First-principles data

With HSEsol, we obtain for rhombohedral Al3B2P3As2 (#160) (under biaxial strain of +0.75% in the (0001) plane) a lowest zone-center optical phonon frequency (negative if imaginary) of 68.24 cm^-1.
With PET-MAD-S 1.6 (machine-learned potential), we obtain for trigonal In6N3PAs2 (#157) (P = 8 GPa) a lowest zone-center optical phonon frequency (negative if imaginary) of 58.24 cm^-1.
With HSE06 hybrid DFT, we obtain for cubic NbPtAg4 (#216) (fixed NbPtCu4 cell) a lowest zone-center optical phonon frequency (negative if imaginary) of -73.53 cm^-1.
Calculations on trigonal NaRhTe2 (#164) with DFT (PBEsol) yield a lowest zone-center optical phonon frequency (negative if imaginary) of 110.8 cm^-1, an orientation-averaged phonon thermal conductivity at 300 K of 4.300 W/m·K, a lattice contribution to the thermal conductivity normal to the c axis at 300 K of 5.839 W/m·K, a c-axis phonon thermal conductivity κph at T = 300 K of 1.222 W/m·K and a lattice thermal conductivity (κxx + κyy + κzz)/3 at 300 K with one isotope per element of 4.351 W/m·K.
With DFT (PBEsol), we obtain for rhombohedral HgPbF6 (#148) a lowest zone-center optical phonon frequency (negative if imaginary) of 74.58 cm^-1.
With r2SCAN meta-GGA, we obtain for orthorhombic ZrGeO4 (#65) (under biaxial strain of -3% in the (001) plane) a lowest zone-center optical phonon frequency (negative if imaginary) of 82.13 cm^-1, a relative permittivity εr (electronic contribution, averaged over directions) of 4.461 and a directionally averaged long-wavelength refractive index of 2.112.
Calculations on tetragonal In2PtAg (#123) with DFT (PBEsol) yield a lowest zone-center optical phonon frequency (negative if imaginary) of 45.92 cm^-1.
Calculations on orthorhombic ordered Al0.5In0.5OCl (#25) with optB88-vdW yield a lowest zone-center optical phonon frequency (negative if imaginary) of 70.19 cm^-1.
With PET-OMat-S (machine-learned potential), we obtain for CoAlGe (P4/nmm) (-1% biaxial strain in the (110) plane) a lowest zone-center optical phonon frequency (negative if imaginary) of 134.6 cm^-1.
Calculations on rhombohedral La2SbSe (#166) with DFT (PBEsol) yield a lowest zone-center optical phonon frequency (negative if imaginary) of 99.67 cm^-1, a phonon-limited in-plane resistivity ρab at 300 K of 28.61 μΩ·cm, a phonon-limited electrical resistivity ρc at 300 K of 24.03 μΩ·cm, a λe-ph of 0.268 and a conduction-electron mean free path at 300 K of 8.315 nm.
With DFT (PBEsol), we obtain for hexagonal LiSr2CuAs2 (#187) a lowest zone-center optical phonon frequency (negative if imaginary) of 93.31 cm^-1.
Calculations on Ba3Lu4O9 (R3) (+0.75% uniaxial strain along [1-100]) with r2SCAN meta-GGA yield a lowest zone-center optical phonon frequency (negative if imaginary) of 34.21 cm^-1, a relative permittivity εr (electronic contribution, averaged over directions) of 4.007 and a directionally averaged long-wavelength refractive index of 2.002.